Calculated properties

WNiCoCu in F$\bar{4}$3m, lattice parameters set to WRhCoCu values | MGGAC | calculated band gap 0.00 eV
Ba$_{2}$WTiO$_{6}$ in Fm$\bar{3}$m, lattice parameters set to Sr$_{2}$WTiO$_{6}$ values | r²SCAN | calculated band gap 0.00 eV
ZrNiGe in P4/nmm, external pressure of 15 GPa | HSE06 | calculated band gap 0.00 eV
Ti$_{6}$In$_{2}$C in Fm$\bar{3}$m | r²SCAN | calculated band gap 0.00 eV
TiCo$_{2}$Al in P4/mmm, lattice parameters set to TiRu$_{2}$Al values | optB88-vdW | calculated band gap 0.00 eV
Ti2TaNi in Ama2 | MGGAC | calculated band gap 0.00 eV
Al$_{3}$GaPAs$_{3}$ in Cm | r²SCAN | calculated band gap 1.76 eV
C18H12N4 in P-1 | DD-r2SCANH | calculated band gap 3.01 eV